DFT results

compound; system; method; remark; forward intrinsic coercive field (maximum-slope estimate from the switching path) [MV/cm]; ideal coercive field from the steepest point of the switching energy profile, backward [MV/cm]
polar orthorhombic (Pca21) HfO2 with Ce on 12.5% of the cation sites; (111) film at -2% biaxial strain, one quasi-random Hf28Ce4O64 cell, uniform polarization reversal with oxygen crossing the cation planes, through Pbcm; DFT-PBEsol; "the same calculation in r2SCAN+rVV10 missed its lab check; real films switch at far lower fields"; 18.0; 15.8
polar orthorhombic (Pca21) HfO2 with Y on 6.25% of the cation sites and Mo on 3.12% of the cation sites; stress-free, one quasi-random Hf29Y2MoO64 cell, uniform polarization reversal with oxygen crossing the cation planes, through Pbcm; DFT (LDA); "the same calculation in r2SCAN+rVV10 missed its lab check; real films switch at far lower fields"; 18.9; 19.0